{"compound": "Au3Mg2Y", "space_group": "#164", "method": "r²SCAN", "heat of formation [eV/atom]": -0.73}
{"compound": "GeINaO6(0001) surface", "space_group": "#149", "method": "r²SCAN", "remark": "may be polar", "surface energy [J m-2]": 1.09}
{"compound": "pyrite-type Se2Zn", "method": "r²SCAN", "density [g/cm³]": 5.91, "formation energy with respect to competing phases [meV per atom]": 136, "E_coh per atom [eV/atom]": 2.61}
{"compound": "GeS4Zn2", "space_group": "#82", "method": "HSE", "computed lowest direct bandgap [eV]": 3.10, "density [g/cm³]": 3.74, "formation energy with respect to competing phases [meV per atom]": 32}